When the (110) surface of HfNi2 (I4/mmm) is calculated with r2SCAN (remark: on (110), N next to Hf, H to Hf and Ni), the energy barrier for NH<sub>3</sub> dissociation from the molecularly adsorbed state (r²SCAN) is 0.80 eV, the r²SCAN transition state energy for dissociative chemisorption of NH<sub>3</sub> is -0.453 eV and the r2SCAN dissociative adsorption energy of NH<sub>3</sub> (adjacent fragments) is -1.67 eV.

When the tetragonal Ti<sub>4</sub>Nb<sub>3</sub>Al<sub>9</sub>(1 0 1) surface (P4/mmm) is calculated with r2SCAN (remark: on the Ti2NbAl5 side of (101), N next to Nb and Ti, H to Nb), the energy barrier for NH<sub>3</sub> dissociation from the molecularly adsorbed state (r²SCAN) is 0.69 eV and the r²SCAN transition state energy for dissociative chemisorption of NH<sub>3</sub> is -0.395 eV.

We ran r2SCAN on the (102) surface of MgGa2SiAs4 (I-42m) (remark: on (102), N next to Si, H to As) and found that its energy barrier for NH<sub>3</sub> dissociation from the molecularly adsorbed state (r²SCAN) is 1.04 eV, its r2SCAN dissociative adsorption energy of NH<sub>3</sub> (adjacent fragments) is -0.98 eV and its r²SCAN transition state energy for dissociative chemisorption of NH<sub>3</sub> is -0.405 eV.

When the monoclinic Eu<sub>2</sub>Zn<sub>2</sub>P<sub>3</sub>(1 0 -1) surface (C2/m) is calculated with r2SCAN (remark: on (10−1), N next to Eu, H to Eu and P), the energy barrier for NH<sub>3</sub> dissociation from the molecularly adsorbed state (r²SCAN) is 1.08 eV, the energy barrier for dissociating gaseous NH<sub>3</sub> on the surface (r²SCAN) is 0.28 eV, the r2SCAN dissociative adsorption energy of NH<sub>3</sub> (adjacent fragments) is 0.12 eV and the r²SCAN transition state energy for dissociative chemisorption of NH<sub>3</sub> is 0.277 eV.

We ran r2SCAN on the rhombohedral HfTaC<sub>2</sub>(10-14) surface (R-3m) (remark: on (10−14), N next to Hf, H to C and Hf) and found that its energy barrier for NH<sub>3</sub> dissociation from the molecularly adsorbed state (r²SCAN) is 0.96 eV, its energy barrier for dissociating gaseous NH<sub>3</sub> on the surface (r²SCAN) is 0.04 eV and its r²SCAN transition state energy for dissociative chemisorption of NH<sub>3</sub> is 0.039 eV.

When the orthorhombic Tm<sub>2</sub>V<sub>3</sub>Ge<sub>4</sub>(0 1 0) surface (Pnma) is calculated with r2SCAN (remark: on (010), N next to Tm and V, H to V), the energy barrier for NH<sub>3</sub> dissociation from the molecularly adsorbed state (r²SCAN) is 0.83 eV and the r²SCAN transition state energy for dissociative chemisorption of NH<sub>3</sub> is -0.385 eV.

We ran r2SCAN on the orthorhombic SrCa<sub>2</sub>Ag(0 1 0) surface (Cmcm) (remark: on (010), N next to Ca, H to Ag and Ca) and found that its energy barrier for NH<sub>3</sub> dissociation from the molecularly adsorbed state (r²SCAN) is 0.88 eV, its energy barrier for dissociating gaseous NH<sub>3</sub> on the surface (r²SCAN) is 0.14 eV and its r²SCAN transition state energy for dissociative chemisorption of NH<sub>3</sub> is 0.14 eV.

We ran r2SCAN on the cubic LiCa<sub>4</sub>Ga(1 1 1) surface (F-43m) (remark: on the Ca side of (111), N next to Ca, H to Ca and Ga) and found that its energy barrier for NH<sub>3</sub> dissociation from the molecularly adsorbed state (r²SCAN) is 0.82 eV, its energy barrier for dissociating gaseous NH<sub>3</sub> on the surface (r²SCAN) is 0.04 eV, its r2SCAN dissociative adsorption energy of NH<sub>3</sub> (adjacent fragments) is -2.13 eV and its r²SCAN transition state energy for dissociative chemisorption of NH<sub>3</sub> is 0.04 eV.